DFT results

Formula & Case & Theory & Remark & Solution energy (taking up rock-salt MgO and giving off monoclinic HfO2) [eV per Mg] \\
\hline
unsupported (001) nanosheet comprising 6 cationic layers of orthorhombic Pca21-HfO$_{2}$ & c as the polar axis, per 1×2 cell of area 52 Å²: 1 Mg replacing Hf in the innermost layers, 1 O missing, negative surface decorated with 2 H⁺ and positive surface with as many OH⁻ & r2SCAN on r2SCAN+rVV10 geometries & not checked against measurements; the doped film is only metastable & 0.800 \\